Calculated properties

When unstrained Co2FeSi (L2_1, Fm-3m) is measured, the saturation moment per atom is 1.5 μB (5 K, bulk, prepared at 1000 C). With PW91, we obtain for L21 Co$_2$FeSi (under biaxial strain of +1% in the (001) plane, other dimensions fixed) a magnetic moment of 1.30 μB per atom.

Calculations on Pt$_2$Co$_3$Fe$_5$ in P4/mmm with PBEsol yield a magnetic moment of 1.98 μB per atom.

With PBEsol, we obtain for Ni$_3$Pt$_3$FeMn in P4mm a magnetic moment of 1.16 μB per atom.

With r2SCAN, we obtain for F₉KMn₃Rb₂ in P6₃/mmc a magnetic moment of 0.00 μB per atom.